First-principles data

Formula & Space group & Case & Theory & Remark & Result \\
\hline
rhombohedral IrCo$_{2}$NiAl$_{4}$ & R-3m, no. 166 & - & PBEsol+SOC & - & mean density of states in a window of roughly ±0.2 eV centred on E$_{F}$ 0.412 states/eV per atom; largest on-site spin moment 0.527 μB; maximum absolute local orbital moment 0.017 μB \\
HgMg3S3Te & R3m & on the lattice of HgCd3S3Te & PET-OMat-S (machine-learned potential) & - & elastic constant C$_{44}$ 15.47 GPa; Poisson's ratio (Voigt–Reuss–Hill average) 0.271; isotropic aggregate V$_{P}$ 3.840 km/s; transverse wave speed c$_{T}$ in a polycrystalline solid 2.151 km/s; elastic Debye temperature θ$_{D}$ 233.0 K \\
rhombohedral PdAuSn$_{6}$ & R-3, no. 148 & - & PET-OMat-S (machine-learned potential) & - & lowest q = 0 optical phonon frequency ν$_{opt}$ (minus sign if imaginary) 41.25 1/cm \\
triclinic MgAgInSe$_{2}$S & P1, no. 1 & P1 chemical order, 56% hetero-pairs & PBEsol & doubtful & orientationally averaged effective hole mass (harmonic average) 0.855 m_0 \\
RbCO & I4/mmm & - & r²SCAN+rVV10 & - & formation energy per atom -0.98 eV/atom \\
hexagonal Ru$_{3}$GaGe$_{2}$ & P-6m2, no. 187 & - & r²SCAN+SOC & - & mean density of states in a window of roughly ±0.4 eV centred on E$_{F}$ 1.119 states/eV per atom \\
tetragonal Ta$_{5}$Cr$_{3}$ & P4/mmm, no. 123 & in the unit cell of Ta$_{5}$Mo$_{3}$ & r2SCAN & - & mean nearest-neighbor separation 2.739 Å; ⟨d$_{NN}$⟩ (Cr site, 8-fold coordination) 2.751 Å \\
monoclinic Sc$_{2}$BiSbSe$_{6}$ & Cm, no. 8 & +1.5% [001]/[010] shear strain & DD-PBE0 & - & calculated E$_{g}$^dir 1.389 eV \\
monoclinic C$_{8}$H$_{18}$N$_{2}$O$_{4}$ & C2/m, no. 12 & P = 1 GPa & rVV10 & doubtful & orientationally averaged effective hole mass (harmonic average) 4.082 m_0 \\
InTi4NiSe8 & F-43m & - & PET-OMat-S (machine-learned potential) & - & G$_{VRH}$ 23.57 GPa; E$_{Hill}$ 63.95 GPa; elastic constant C$_{11}$ 106.7 GPa; elastic constant C$_{12}$ 57.93 GPa; elastic constant C$_{44}$ 23.04 GPa; Poisson's ratio (Voigt–Reuss–Hill average) 0.356 \\
trigonal LaPtAlO$_{6}$ & P312, no. 149 & -1% (10-10) biaxial strain & PBEsol & - & mean density of states in a window of roughly ±0.2 eV centred on E$_{F}$ 0.870 states/eV per atom; strain energy E$_{s}$ 1.760 meV per atom; average in-plane normal stress (+ tensile, − compressive) -2.062 GPa \\
AuAgSn4 & C2/m & - & PBEsol & - & calculated band gap 0.00 eV \\
orthorhombic SrPdIrAl$_{5}$ & Imm2, no. 44 & - & r2SCAN & - & ρ 5.712 g/cm^3; mean nearest-neighbor separation 2.562 Å; unit cell dimension a 4.110 Å; b-axis lattice constant 7.323 Å; cell parameter along the c axis 10.07 Å; ⟨d$_{NN}$⟩ (Ir site, 7-fold coordination) 2.519 Å \\
orthorhombic C$_{4}$H$_{3}$F$_{2}$N & Pbca, no. 61 & P = 3 GPa & r²SCAN+D3(BJ) & - & electron effective mass 0.65 m_0 \\
monoclinic ordered Hf$_{0.25}$Ti$_{0.25}$Zr$_{0.5}$Te$_{2}$ & C2, no. 5 & - & vdW-DF3-opt2 & - & calculated band gap 0.00 eV \\
trigonal Ru$_{2}$BiO$_{6}$ & P-31m, no. 162 & - & PBEsol+DMFT & - & largest local d moment surviving at long times in the paramagnet 1.511 μB; maximum instantaneous local moment of a d shell 2.068 μB; quasiparticle mass enhancement 3.234 \\
trigonal Co$_{5}$Ag$_{3}$ & P3m1, no. 156 & without spin polarization & AM05 & - & calculated band gap 0.00 eV \\
rhombohedral Ga$_{4}$AlN$_{2}$Sb$_{3}$ & R3m, no. 160 & - & r²SCAN+D4 & - & calculated band gap 0.00 eV \\
monoclinic ordered AuBSTe$_{0.5}$Se$_{0.5}$ & C2, no. 5 & - & MACE-MPA-0 (machine-learned potential) & - & G$_{VRH}$ 21.45 GPa; E$_{Hill}$ 58.06 GPa; Poisson's ratio (Voigt–Reuss–Hill average) 0.353; isotropic aggregate V$_{P}$ 3.606 km/s; transverse wave speed c$_{T}$ in a polycrystalline solid 1.718 km/s; elastic Debye temperature θ$_{D}$ 213.4 K \\
orthorhombic Sr$_{2}$Au$_{3}$Ag$_{4}$ & Fmmm, no. 69 & - & MACE-MPA-0 (machine-learned potential) & without LO-TO splitting & highest Γ-point phonon frequency 157 1/cm \\
intermetallic Fe6NiIrAl8 & I4/mmm & - & PET-OMat-S (machine-learned potential) & without LO-TO splitting & highest Γ-point phonon frequency 394 1/cm \\
tetragonal ordered Hf$_{0.5}$Zr$_{0.5}$GeO$_{4}$ & P-42m, no. 111 & - & r2SCAN & - & atomic volume 10.6 Å3/atom \\
CaMg2CdTe3Se & Cmcm & - & HSE06 & - & formation energy per atom -1.07 eV/atom \\
Au6Sn2Bi3Sb & Amm2 & +1.6% uniaxial strain along [001], other dimensions held & HSE12 & - & mean density of states in a window of roughly ±0.4 eV centred on E$_{F}$ 0.344 states/eV per atom \\